Computed values

K2CdSnS4 in I-42m by optB88-vdW (remark: doubtful: it includes the strain energy of another functional's geometry) -> formation energy from the elements -1.01 eV/atom
K2MnCl4Br2 (101) in I4/mmm, d_slab = 22.6 Å by r2SCAN meta-GGA -> highest spin magnetic moment among all atomic sites 3.070 μ_B
BiTeSe4 in P2/m, sheet, 4 layers by mTASK -> N(E) within ~0.2 eV of E_F 0.530 states/eV per atom
Mg2GaPN4 in Pmn21 by r2SCAN meta-GGA -> Voigt–Reuss–Hill shear modulus 90.58 GPa, isotropic Young's modulus in the Voigt–Reuss–Hill (VRH) scheme 230.9 GPa, polycrystalline Poisson's ratio ν (Hill average) 0.275, speed of sound (longitudinal, polycrystalline) 8.667 km/s, v_t (polycrystal) 4.830 km/s, Debye temperature from elastic constants 720.5 K
Ti4AuZn (110) in P4/mmm, d_slab = 8.5 Å by DFT (PBEsol) -> N(E) within ~0.2 eV of E_F 1.571 states/eV per atom
CsNiBr3 in P63/mmc, neutral nickel vacancy, 30-atom supercell by r2SCAN meta-GGA -> mean outward NN displacement Δr around the defect 0.176 Å, largest displacement magnitude among host-lattice atoms 0.238 Å
MgNi4As2 in P42/mnm by r²SCAN+rVV10 -> calculated energy band gap 0.00 eV
Pd2NiSiGe3 in Cm by r2SCAN meta-GGA -> N(E) within ~0.4 eV of E_F 0.371 states/eV per atom, excess enthalpy over a mechanical mixture of R-3m Pd2NiGe4 and R-3m Pd2NiSi4 8.131 meV per atom
Ba3Se2Po (10-10) in P-3m1, d_slab = 16.4 Å by DFT (PBEsol) -> specific surface energy 0.79 J m⁻²
AlB2-type MgB2 by HSE06 hybrid DFT -> N(E) within ~0.4 eV of E_F 0.190 states/eV per atom
SnGe2Si4 in Imm2, neutral tin vacancy (next to 4 Si), 28-atom host supercell, chemical potentials taken from the elemental phases by vdW-DF2 (remark: doubtful: it includes the strain energy of another functional's geometry) -> ΔE_f 0.35 eV
WCr, (001)-oriented film, ~12 Å thick, outermost W replaced by Mo by DFT (PBEsol) -> mean nearest-neighbour (NN) spacing 2.527 Å, separation of the outermost nuclei along the surface normal 10.06 Å, distance from a substituted site to the nearest host atom in the film 2.494 Å
Sc4NS in C2/m by BEEF-vdW -> N(E) within ~0.2 eV of E_F 0.618 states/eV per atom
PdNi5Se8 in I-4m2, neutral selenium on the nickel site (6-fold site), 28-atom supercell by r2SCAN meta-GGA -> mean outward NN displacement Δr around the defect 0.196 Å, largest displacement magnitude among host-lattice atoms 0.211 Å
Ir3RhCo4 (11-20) in R3m, d_slab = 4.0 Å by DFT (PBEsol) -> specific surface energy 2.92 J m⁻²
NiCuAl2 (11-20) in R3m, d_slab = 8.2 Å by r²SCAN+rVV10 -> specific surface energy 1.58 J m⁻²